DFT results

trigonal GeCSi₂O₈ (space group P3, #143)
functional: DFT-PBEsol
remark: doubtful: it includes the strain energy of another functional's geometry
formation energy referenced to the P321 phases of GeSiO₄ and CSiO₄: -67.71 meV per atom